Computed values

[PET-MAD-S 1.6 (machine-learned potential)] Rb2TeCl4Br2 [I4/mmm]: E_form = -1.4 eV/atom
[revTPSS] MoTa2O6 [P-31m] (remark: doubtful: it includes the strain energy of another functional's geometry): E_form = -2.2 eV/atom
[r2SCAN] MoCs2F6 [P-3m1]: volume = 19 A^3/atom
[LDA] WV4C4P [R-3m]: theoretical band gap Eg = 0.0 eV